We ran LAK on r²SCAN geometries on an O atom (bonded to 3 In and 1 Zn; 3.68 Å from the defect) at interstitial H (charge -1; as a hydroxyl; nearest metals Ga at 2.2 Å, In at 2.6 Å, In at 2.6 Å, Zn at 2.9 Å and In at 3.4 Å) in melt-quenched amorphous InGaZnO4 (quench rate 270 K/ps) (remark: such values missed their lab check; a learned potential made the glass; it may ionize in a larger cell; metals trap two of the electrons, and in HSE06 such forms are almost never as stable as charge +1; the sign means little, as η is near 1) and found that its ¹⁷O quadrupole coupling constant (C_Q) is -2.24 MHz.